tetragonal In2AlN2Sb [I-4m2] was studied in PET-MAD-S 1.6 (machine-learned potential) (remark: without LO-TO splitting), where its maximum zone-center phonon frequency (no LO-TO splitting) equals 654 cm⁻¹.
tetragonal HfTaC2 [P4/mmm] (superlattice, 1/1 stacking) was studied in GGA-PBE, where its DOS near E_F (about ±0.4 eV) equals 0.264 states/eV per atom, its unscreened plasma energy averaged over polarisation directions equals 6.509 eV, its Drude ħω_p (ab-plane component) equals 6.351 eV, its bare c-axis plasma frequency ω_p,c equals 6.814 eV, its ⟨ρλ⟩ (orientational average) equals 9.849 10⁻¹⁶ Ω m² and its ab-plane ρ × λ equals 10.31 10⁻¹⁶ Ω m².
Within LDA, hexagonal CuBaAs [P-6m2] is found to have a calculated energy band gap of 0.00 eV.
tetragonal Ga2NAs [P-4m2] was studied in PET-OMAD-S (machine-learned potential), where its C44 equals 64.77 GPa, its ν_H equals 0.253, its Vickers hardness predicted by an empirical model equals 9.264 GPa, its longitudinal sound velocity v_l (polycrystalline) equals 5.668 km/s, its S-wave velocity of the polycrystalline material equals 3.259 km/s and its elastic-constant Debye temperature T_D equals 424.0 K.